## aqueous conversion of [Ge(C2H2O3)(OH)4]²⁻ (octahedral, singlet, ligand bound by 1 alcohol O and 1 carboxyl O) to [Ge(C2H2O3)(OH)4]²⁻ (trigonal bipyramidal, singlet, ligand bound by 1 alcohol O), ligand, in any protonation state: glycolate
ωB97M-V/SMD//B3LYP-D4 with no outer waters results
remark: not checked against measurements
standard Gibbs free energy change at 25 °C: 15.8 kJ mol⁻¹

## aqueous conversion of [Cu(C4H4O4)(H2O)]⁻ (distorted T-shaped, singlet, ligand bound by 2 carboxyl O) to [Cu(C4H5O4)(OH)]⁻ (linear, singlet, ligand bound by 1 carboxyl O, protonated at carboxyl O), balanced by liquid water; ligand, in any protonation state: succinate
LC-ωPBE-D3(BJ)/SMD//B3LYP-D4 with no outer waters results
remark: not checked against measurements
standard Gibbs free energy change at 25 °C: 2.0 kJ mol⁻¹

## aqueous conversion of [Hf(C7H4O3)(OH)2(H2O)3] (distorted capped trigonal prismatic, singlet, ligand bound by 1 carboxyl O and 1 phenolic O) to [Hf(C7H5O3)(OH)3(H2O)] (octahedral, singlet, ligand bound by 2 carboxyl O, protonated at phenolic O), balanced by liquid water; ligand, in any protonation state: salicylate
PBE0-D3(BJ)/SMD//B3LYP-D4 with no outer waters results
remark: not checked against measurements
standard Gibbs free energy change at 25 °C: -6.8 kJ mol⁻¹

## aqueous conversion of [Co(C2H7O7P2)(H2O)4]²⁺ (octahedral, singlet, ligand bound by 2 phosphoryl O, protonated at alcohol O and phosphoryl O ×3) to [Co(C2H7O7P2)(H2O)5]²⁺ (octahedral, quintet, ligand bound by 1 phosphoryl O, protonated at phosphoryl O ×4), balanced by liquid water; ligand, in any protonation state: 1-hydroxyethane-1,1-diphosphonate
PBE0-D3(BJ)/SMD//B3LYP-D4 with no outer waters results
remark: not checked against measurements
standard Gibbs free energy change at 25 °C: -0.8 kJ mol⁻¹

## aqueous conversion of [Co(C3H4N2)2(H2O)4]³⁺ (octahedral, singlet, ligand bound by 2 ring N, protonated at ring N ×2) to [Co(C3H4N2)2(H2O)4]³⁺ (octahedral, quintet, ligand bound by 2 ring N, protonated at ring N ×2), ligand, in any protonation state: imidazole
LC-ωPBE-D3(BJ)/SMD//B3LYP-D4 with no outer waters results
remark: not checked against measurements
standard Gibbs free energy change at 25 °C: 54.6 kJ mol⁻¹

## aqueous conversion of [Y(C2H4O7P2)(H2O)4]⁻ (capped trigonal prismatic, singlet, ligand bound by 3 phosphoryl O, protonated at alcohol O) to [Y(C2H5O7P2)(OH)(H2O)4]⁻ (dodecahedral, singlet, ligand bound by 3 phosphoryl O, protonated at alcohol O and phosphoryl O), balanced by liquid water; ligand, in any protonation state: 1-hydroxyethane-1,1-diphosphonate
ωB97M-V/SMD//B3LYP-D4 with no outer waters results
remark: not checked against measurements
standard Gibbs free energy change at 25 °C: 22.4 kJ mol⁻¹

## aqueous conversion of [As(PO4)(OH)2]²⁻ (trigonal pyramidal, singlet, ligand bound by 1 phosphoryl O) to [AsO(HPO4)(OH)]²⁻ (trigonal pyramidal, singlet, ligand bound by 1 phosphoryl O, protonated at phosphoryl O), balanced by liquid water; ligand, in any protonation state: phosphate
PBE0-D3(BJ)/SMD//B3LYP-D4 with no outer waters results
remark: not checked against measurements
standard Gibbs free energy change at 25 °C: 9.3 kJ mol⁻¹

## aqueous conversion of [TaO(HPO4)(OH)3(H2O)]²⁻ (distorted octahedral, singlet, ligand bound by 1 phosphoryl O, protonated at phosphoryl O) to [TaO(PO4)(OH)2(H2O)]²⁻ (octahedral, singlet, ligand bound by 2 phosphoryl O), balanced by liquid water; ligand, in any protonation state: phosphate
r2SCAN-D4/SMD//B3LYP-D4 with no outer waters results
remark: not checked against measurements
standard Gibbs free energy change at 25 °C: 9.0 kJ mol⁻¹